First-principles data

methyl-terminated amorphous SiO₂ with residual OH (2.8 Si-CH₃ and 1.4 OH per nm²), a model of SiOCH, reaction O-H* + Hf(OiPr)4 → O-Hf(OiPr)3* + iPrOH (Hf(OiPr)4 = tetraisopropoxohafnium), lateral cell area 1.45 nm², under 10 Pa of gas / transition-state theory on rev-vdW-DF2//r2SCAN+rVV10 (remark: not checked against measurements; one patch of a glass that a learned potential made; the slab may have a lower form) / Arrhenius activation energy of the gaseous product's desorption step, 250 °C 0.74 eV / log10 of the desorption rate constant of the gaseous product in s⁻¹ at 250 °C 10.5